Computed values

HSE06 gives a Na atom occupying a Ga lattice site in wurtzite GaN (charge 0, spin 1, about Cs symmetry, nucleus: Ga with 4 N at 1.87 to 1.98 Å, 3.96 Å from the atom with the most spin) (remark: the isotropic part lacks core polarization) a ⁶⁹Ga isotropic hyperfine coupling of -6.86 MHz and an anisotropic part (A∥ − a_iso)/2 of the ⁶⁹Ga hyperfine interaction of 0.14 MHz.
r2SCAN molecular dynamics gives one impact of a neutral 25 eV Cl atom on clean Ru(0001) surface (incident along the normal, aimed at a point 0.1 Å from the highest Ru atom, on a line that passes 0.10 Å from Ru at the top and 1.48 Å from Ru 2.0 Å below the top, slab at 0 K) (remark: one trajectory, not a mean) a Cl projectile depth at deepest penetration (from the topmost host atom, positive downward) of -1.30 Å, a nearest approach of the impinging particle to any ruthenium atom of 1.39 Å and a highest recoil energy among the slab's ruthenium atoms of 17.82 eV.
PBEsol on HSE06 geometries predicts that Ir on Ga's site in InGaZnO4 in P2/m (Ga and Zn ordered in rows, charge +1, spin 1/2, about Cs symmetry) has a total spin population on the Ga atoms of 0.03 electrons, a total spin population on the In atoms of 0.00 electrons, a total spin population on the Ir atoms of 0.58 electrons, a total spin population on the O atoms of 0.37 electrons and a total spin population on the Zn atoms of 0.02 electrons.
PBEsol gives Ga-Ta co-doped m-Hf0.5Zr0.5O2 (P21/c), 12.5 cat% Ga and 12.5 cat% Ta (stress-free, one quasi-random Hf12Zr12Ga4Ta4O64 cell) a mean static dielectric constant at fixed strain of 20.8, a minimum principal static dielectric constant (clamped, constant strain) of 17.5, an intermediate principal value of the clamped static dielectric tensor of 21.5 and a maximum principal static dielectric constant, strain-clamped of 23.3.
ωB97M-V gives the gas-phase reaction SeMe2 + NH3 → SeMe(NH2) + CH4 (remark: not checked against measurements; the program warned about an electronic state; the barrier from the reactants' complex may be much higher) a one-step enthalpic barrier at 298 K, measured from the isolated reactants of 366.7 kJ mol⁻¹, an activation Gibbs energy ΔG‡ at 298 K and 1 bar for a single step, with separated reactants as the zero of energy of 407 kJ mol⁻¹, an activation Gibbs energy ΔG‡ at 500 K and 1 bar for a single step, with separated reactants as the zero of energy of 435 kJ mol⁻¹, an activation Gibbs energy ΔG‡ at 700 K and 1 bar for a single step, with separated reactants as the zero of energy of 461 kJ mol⁻¹ and a ΔS‡ (298 K, 1 bar), one step, relative to separated reactants of -135 J/(mol K).
PBEsol predicts that randomly distributed C_N substitutional defects in cubic TiN in Fm-3m (5.8 per 100 lattice sites, or 12% of the N sites) has a closest C···C contact of 2.98 Å, a minimum interatomic distance r_min for C-N pairs of 2.96 Å, a minimum interatomic distance r_min for C-Ti pairs of 2.09 Å, a closest N···N contact of 2.96 Å, a minimum interatomic distance r_min for N-Ti pairs of 2.09 Å and a closest Ti···Ti contact of 2.94 Å.
r2SCAN+rVV10 predicts that the reaction O-H* + HfCp(NMe2)3 → O-Hf(C5H5)(NMe2)2* + HNMe2 (HfCp(NMe2)3 = (cyclopentadienyl)tris(dimethylamido)hafnium) at a full inhibitor layer of (dimethylamino)trimethylsilane (bound by SiMe3(NMe2) + H* → SiC3H9* + C2H7N; 2.5 per nm²) on amorphous HfO2 surface bearing 6.7 OH groups per nm² (1.19 nm² cell) (remark: not checked against measurements; a surface atom is drawn up, over an unknown barrier; one patch of a glass that a learned potential made) has a reaction energy with the products still adsorbed, referenced to the separated reactants of 0.30 eV.
HSE06 on r2SCAN geometries gives a Zn atom (bonded to 4 O; 2.98 Å from the defect) at interstitial H (charge +1; as a hydroxyl; nearest metals In at 2.6 Å, In at 2.6 Å, Zn at 2.7 Å, Zn at 2.8 Å and Zn at 3.0 Å) in amorphous ternary oxide containing indium and zinc in a mole ratio of 2 to 1 (remark: such values missed their lab check; a learned potential made the glass; includes a lasting rearrangement of the glass) a zinc-67 quadrupolar coupling C_Q of 24.0 MHz.
DD-r2SCAN predicts that Rh on Si's site in diamond cubic Si in Fd-3m (in its lowest form at each charge) has an E(+/0) - E_VBM of 0.57 eV, a pressure coefficient of ε(+1/0) − E_V of -3 meV/GPa and a ∂(E_CBM − ε(+1/0))/∂P of -14 meV/GPa. In the lab, Si (Fd-3m) shows a defect level below the conduction band of 0.52 eV (for Rh, donor, substitutional).
ωB97M-V//ωB97X-D3(BJ) predicts that the gas-phase adduct of Ni(CO)3 with SiH2Cl2 preceding oxidative addition to form Ni(SiH2Cl)Cl(CO)3 (singlet) (remark: not checked against measurements) has a H − H(separated reactants) at 298 K of -27.0 kJ mol⁻¹.
r2SCAN+rVV10 gives a shorted capacitor of polar (Pca21) Hf0.5Zr0.5O2 (001) between Si-ended CoSi2(001) electrodes (8 cation planes thick, ordered alloy, fluorite-type CoSi2 strained to fit the film, abrupt single-domain model, polarization counted from cubic fluorite, with 1 O removed for each outermost cation at its top interface, polarized away from the top interface, at the interface that the polarization points toward) (remark: not checked against measurements; the electrode is strained by up to 5.1%) a 2D density of O(film)···Si(electrode) close contacts of 7.6 per nm², a minimum distance between O in the film and Si in the electrode of 1.73 Å, a mean interfacial bond length between film O and electrode Si of 1.73 Å, a 2D density of Hf(film)···Si(electrode) close contacts of 15.1 per nm², a minimum distance between Hf in the film and Si in the electrode of 2.82 Å and a mean interfacial bond length between film Hf and electrode Si of 2.96 Å.
PBEsol (partly with r2SCAN force constants) + T-matrix and Boltzmann transport gives Mo on Al's site in zinc-blende AlAs in F-43m (charge +1, 2 unpaired electrons, no free-carrier scattering, 1e20 defects/cm³) (remark: the same calculation in r2SCAN missed its lab check on dopants that give free carriers; leaves out scattering by the defect's spin or reorientation) a mean phonon-defect scattering rate at 0.5 THz (mass perturbation only) of 0.018 ns⁻¹, a mean phonon-defect scattering rate at 1 THz (mass perturbation only) of 0.39 ns⁻¹, a mean phonon-defect scattering rate at 1.5 THz (mass perturbation only) of 4.0 ns⁻¹, a mean phonon-defect scattering rate at 2 THz (mass perturbation only) of 40 ns⁻¹, a mean phonon-defect scattering rate at 3 THz (mass perturbation only) of 23 ns⁻¹ and a mean phonon-defect scattering rate at 4 THz (mass perturbation only) of 19 ns⁻¹.
r2SCAN+rVV10 predicts that monoclinic (P21/c) HfO2 with Si on 6.25% of the cation sites (clamped to the polar phase's (111) plane at +1% biaxial strain, in its own lowest orientation, one quasi-random Hf30Si2O64 cell) (remark: the monoclinic phase is strongly distorted) has a mean Bader net atomic charge on silicon of 3.31 e, a mean Bader net atomic charge on hafnium of 2.73 e and a mean Bader net atomic charge on oxygen of -1.38 e.
rev-vdW-DF2 predicts that c-CH2CHCHCHCHCH/W(110) (remark: this method missed its lab check) has a reaction energy of formation from gaseous CH4 and gaseous H2 of 3.94 eV.
r2SCAN + dilute-defect thermodynamics predicts that a Lu self-interstitial in cubic Al2Lu in Fd-3m (having pushed one Al off its site) (remark: not checked against measurements; may not be converged with the cell's size) has a low-temperature effective formation energy at exact stoichiometry of 5.07 eV.
PBEsol predicts that cubic Laves phase YNi2 (r2SCAN structure) has a ballistic conductance per unit area across the (001) plane of 0.320 ×10¹⁵ S/m², a ballistic conductance per unit area across the (110) plane of 0.340 ×10¹⁵ S/m² and a ballistic conductance per unit area across the (111) plane of 0.351 ×10¹⁵ S/m².